First-principles data

Compound; Space group; Case; Method; Remark; Work function [eV]
Pd7InSb2; I4/mmm; (100) surface, 8.0 Å film; SOGGA; -; 4.47
rhombohedral Ag₂Cu₃(101̄1); R3̄m, No. 166; film 7.0 angstroms in thickness; r2SCAN+D4; -; 4.28
tetragonal Ni₂AuIn₂(100); P4/mbm, No. 127; film 3.4 angstroms in thickness; HSE06; doubtful: the k-mesh, or the interpolation on it, may be too coarse; 4.09
MgCu₂In; -; (110)-cut slab, ca. 11 Å thick; HSE06; -; 4.19
tetragonal Ti₅AlSn₂(101); I4/mcm, No. 140; film 11.5 angstroms in thickness; HSE06; -; 3.82
monoclinic Sc₂Fe₂CSn₂(010); C2/m, No. 12; film 6.7 angstroms in thickness; PBEsol; -; 3.91
YPtPdIn; -; (110)-cut slab, approx. thickness 12 Å, Cd instead of the outermost In; PBEsol; -; 3.72
orthorhombic MnFe₂Ni₃(110); Amm2, No. 38; film 4.9 angstroms in thickness; HSE06; -; 4.00
tetragonal RuPt₅Pd₄(110); P4/mmm, No. 123; film 5.8 angstroms in thickness; r2SCAN; -; 5.32
LaIrAl₃; -; (100)-cut slab, approx. thickness 9 Å, Ga instead of the outermost Al; HSE06; -; 3.84
FeCo4Ni4; I4/mmm; (001) surface, 6.9 Å film; PBEsol; -; 4.86
orthorhombic La₆PtZn₅(100); Cmmm, No. 65; film 7.8 angstroms in thickness; r2SCAN+rVV10; -; 3.18